Calculations on ZrWAlC in P-6m2 with r²SCAN yield a calculated bandgap of 0.00 eV.
With GGA-PBE, we obtain for LiInOTe in Pmm2 a calculated bandgap of 0.00 eV.
Calculations on ordered Mg$_{0.75}$Zn$_{0.25}$O in R$\bar{3}$m with r²SCANh yield a calculated bandgap of 4.75 eV.
Calculations on InGaAlN3 in Cmc21 (at 10 GPa) with HSE06@PBE yield a calculated bandgap of 2.88 eV.